Computed values

We ran r²SCAN on BaCaAuSi₃ (Fmmm, orthorhombic) and found that its Si–Si nearest-neighbor distance is 2.37 Å, its distance between the nearest gold and silicon atoms is 2.39 Å, its distance between the nearest barium and silicon atoms is 3.35 Å and its distance between the nearest calcium and gold atoms is 3.37 Å.